* double perovskite Ba$_2$CaO$_6$Os(111) surface, top layer half a plane of Ca, then Ba: r²SCAN average surface stress (f$_{xx}$ + f$_{yy}$)/2 (positive in tension) 0.9 N/m